| Formula | Symmetry | Case | Theory | Remark | Result |
|---|---|---|---|---|---|
| TaV | Pm-3m, cubic | - | r2SCAN+rVV10 | - | bulk modulus 172 GPa |
| Ni2PtSi | I4/mcm, tetragonal | - | DFT (r2SCAN) | - | shear modulus 89 GPa; Young's modulus 238 GPa |
| AgAlCdTe3 | Cm, monoclinic | - | DFT (r2SCAN) | - | smallest cell that fits Si(001) within 2% 178 Å²; strain at the best simple match to Si(001) 9.4 % |
| LuPd(110) on a Lu2Si2O7(010) substrate, lattice match 4 | - | - | r2SCAN+rVV10 with HSE06 band edges | this method failed a lab check: a barrier's change between two metals on one substrate | electron barrier 1.81 eV; hole barrier 4.91 eV |
| Mg2Si(111)/Ge(111) heterostructure | - | - | r2SCAN+rVV10 with HSE06 band edges | - | valence offset (film less substrate) -0.599 eV; conduction offset (film less substrate) -0.732 eV |
| Be(0001) on a CaMg2Bi2(0001) substrate | - | - | r2SCAN+rVV10 with HSE06 band edges | this method failed a lab check: a barrier's change between two metals on one substrate | electron barrier 0.847 eV |
| C14 VBe2 | P63/mmc | (11-20) surface | DFT (r2SCAN) | - | surface energy 3.06 J/m² |
| NbGa3(101) on an Al2TiO5(010) substrate | - | - | r2SCAN+rVV10 with HSE06 band edges | this method failed a lab check: a barrier's change between two metals on one substrate | electron barrier 0.548 eV; hole barrier 4.17 eV |